{"formula": "TaNbB2O8", "sg": "I-4m2", "xc": "DFT-r2SCAN", "low-frequency dielectric constant": 15.5}
{"formula": "Ti3H7", "sg": "P-3m1", "xc": "DFT-r2SCAN", "mass density [g/cc]": 3.85, "formation energy ΔE_cp relative to the most competing phases [meV atom⁻¹]": 69, "cohesion energy [eV/atom]": 3.46, "density of states at the Fermi level [per eV per atom]": 0.45}
{"formula": "Ca3Bi2Si3O12", "sg": "Ia-3d", "xc": "DFT-r2SCAN", "calculated band gap [eV]": 3.72}
{"formula": "Mg6TiAlB4", "sg": "P-6m2", "xc": "r2SCAN, from the optical spectrum", "conduction-electron plasma energy [eV]": 5.45}